Q: What does r2SCAN+rVV10 give for the reaction Si-C + HF → Si-F + H-C of one molecule with one Si-C bond in amorphous hydrogenated silicon carbonitride (a-SiCN:H) containing 39 at.% hydrogen (Si36N22C28H54 model) (3-bond average, typical sites) (remark: barely checked against measurements; the glass is a bond-switching model; probably about 0.2 eV too low, to judge by coupled cluster on molecules)?
A: The saddle-point energy (isolated molecule + pristine glass taken as zero) is 1.68 eV and the activation energy Ea from the lowest-energy pre-reaction state at the bond is 2.18 eV.

Q: What does r2SCAN meta-GGA give for a Zn atom (neighbours O at 1.88, 1.91 and 1.94 Å; H at 1.73 Å; nearest metal Ga at 2.85 Å; 1.73 Å from the defect) at interstitial H (charge 0; as H on metal; nearest metals Zn at 1.7 Å, Zn at 2.0 Å, Ga at 2.6 Å, Ga at 3.3 Å and In at 3.3 Å) in amorphous In-Ga-Zn-O (In:Ga:Zn = 1:1:2) (remark: a learned potential made the glass; the structure isn't a minimum in HSE06; this form is never the stable one in HSE06)?
A: The s-like net spin within the atom's PAW radius is -0.010 electrons, the p-electron spin moment of the atom within its PAW sphere is 0.014 electrons and the d-projected spin population within the atomic PAW sphere is 0.053 electrons.

Task: estimate the r2SCAN meta-GGA result for the Ni interstitial (Ni_i) in β-gallium(III) oxide (C2/m) (in the energetically most favorable arrangement on its migration route) (remark: a rival form or path lies close; not checked against measurements).
Answer: defect relaxation volume in charge state +1 at EF = E_VBM 10.9 Å^3 and relaxation volume in charge state +1 with the Fermi level at the conduction band minimum 18.1 Å^3

Q: What does HSE06 on r2SCAN geometries give for an In atom (bonded to 5 O and 1 H; to 5 O without the defect; 2.16 Å from the defect) at interstitial H (charge -1; as H on metal; nearest metals Zn at 1.7 Å, Zn at 1.8 Å, In at 2.2 Å, Zn at 2.5 Å and In at 3.2 Å) in InGaZnO4 with an amorphous structure (remark: such values missed their lab check, which had only other elements; a learned potential made the glass; usually not the lowest form at this charge)?
A: The ¹¹⁵In quadrupolar coupling constant C_Q is 241 MHz.